Calculated properties

- LiScPb2O6 [R3], +0.8% uniaxial strain along [11-20]: GGA-PBEsol (remark: doubtful) mean electronic relative permittivity 6.302, long-wavelength refractive index (mean over directions) 2.510
- Li2NbBiO6 [R-3]: HSE theoretical band gap 2.98 eV